First-principles data

- a-In–Ga–Zn–O with cation ratio In:Ga:Zn = 10:1:1, In atom (with a share of the trapped electrons; neighbours O at 2.18, 2.19 and 2.29 Å; H at 1.86 Å; nearest metal Ga at 2.76 Å; 1.4 Å from the defect) at an O vacancy with one H 2.5 Å away (charge -1; as H on metal; the missing O was bonded to 2 In and 1 Ga; the metals nearest to the vacant site are In at 1.4 Å, Ga at 1.6 Å, In at 2.2 Å, In at 3.2 Å and In at 3.5 Å): r²SCAN (remark: such values missed their lab check, which had only other elements; a learned potential made the glass; metals trap two of the electrons, and in HSE06 such forms are almost never as stable as charge +1) indium-115 quadrupolar coupling C_Q 192 MHz, quadrupolar asymmetry 0.24
- amorphous HfO2 with 6.7 OH per nm², Hf atom (in C4H12HfN2; bonded to 2 N, and to 4 O of the surface) of the adsorbed product of the step O-H* + O-Hf(NMe2)3* → (O)2Hf(NMe2)2* + HNMe2 (earlier: Hf(NMe2)4 binds at O-H and loses NMe2 as HNMe2), coverage 0.84 per nm²: PBEsol ΔSCF on r²SCAN+rVV10 geometries (remark: not checked against measurements; one small patch, and a learned potential made the glass; the product may have lower forms; less sure for a transition metal in a compound) change in hafnium 4f7/2 binding energy from Hf bound to 4 N in tetrakis(dimethylamino)hafnium gas 0.00 eV
- diamond cubic Si (Fd-3m), Sn on Si's site next to interstitial C, net spin 1 μB at charge +1 and 0 μB at charge 0: DD-r²SCAN + one-dimensional multiphonon theory with HSE06 coupling (remark: from an extrapolated curve; other routes probably dominate; such values missed their lab check badly, and real capture can be far faster) direct multiphonon hole capture cross-section at 300 K, charge state 0 4.7e-16 cm²
- low-density amorphous form of SiO2, reaction Si-O + H2 → Si-H + H-O of one molecule with one Si-O bond, at one 1.64 Å bond picked for a low product, with the attacked Si bonded to 4 O, and the leaving O to 2 Si at an angle of 134° to the bond, in the product: r²SCAN+rVV10 (remark: the glass is a bond-switching model) Bader atomic charge Q of the attacked silicon centre 3.12 e, partial charge (Bader) on the leaving O -1.46 e, QTAIM charge of the molecule's attacking H atom -0.64 e, AIM charge on the hydrogen atom being transferred 0.65 e